Calculated properties

## topaz (Al<sub>2</sub>SiO<sub>4</sub>F<sub>2</sub>), v<sub>Al</sub><sup>0</sup> center, Al-rich
DFT-r2SCAN results
formation energy: 15.38 eV

## Chevrel-phase Mo<sub>3</sub>Te<sub>4</sub>, v<sub>Mo</sub><sup>0</sup> center, Mo-rich
DFT-r2SCAN results
formation energy: 2.24 eV

## CuFeSb (space group P4/nmm), v<sub>Cu</sub><sup>0</sup> center, Cu-rich
DFT-r2SCAN results
formation energy: 0.27 eV

## PZT 50/50 (space group P4mm), v<sub>Zr</sub><sup>0</sup> center, Zr-rich
DFT-r2SCAN results
formation energy: 13.47 eV